First-principles data

formula; space group; method; energy separation ΔE to the next valence band [eV]
AcSiBO5; P3121, no. 152; r²SCAN; 0.38